Simulation summary

* Nb₃Al₃C₅ in #194: DFT-PBEsol electronic DOS in a window of about ±0.4 eV centered on the Fermi energy 0.297 states/eV per atom
* La₁₁Ni₄In₉ in #65, +1.12% shear deformation between [001] and [010]: vdW-DF-C09 electronic DOS in a window of about ±0.4 eV centered on the Fermi energy 0.727 states/eV per atom
* Hf₅NbN₆ in #12, uniaxially strained by -2% along [100]: DFT-PBEsol electronic DOS in a window of about ±0.4 eV centered on the Fermi energy 0.312 states/eV per atom, energy relative to the unstrained structure 6.220 meV/atom, stress along the uniaxial loading direction (positive for tension) -8.938 GPa
* Hf5TiN6 in P4/mmm, +1% uniaxial strain along [100]: DFT (r2SCAN) electronic DOS in a window of about ±0.4 eV centered on the Fermi energy 0.326 states/eV per atom
* HfVO4 in I41md: DFT-PBE electronic DOS in a window of about ±0.4 eV centered on the Fermi energy 0.371 states/eV per atom, DOS spin polarization near EF 97.71 %, highest spin magnetic moment among all atomic sites 0.819 Bohr magnetons
* PbTiCSn in #156, external pressure of 4 GPa: DFT-PBEsol electronic DOS in a window of about ±0.4 eV centered on the Fermi energy 0.571 states/eV per atom
* WMo₂VS₈ in #44: r2SCAN+D3(BJ) electronic DOS in a window of about ±0.4 eV centered on the Fermi energy 0.242 states/eV per atom
* Mn₂SbCl in #99: vdW-DF-cx (remark: doubtful) electronic DOS in a window of about ±0.4 eV centered on the Fermi energy 0.433 states/eV per atom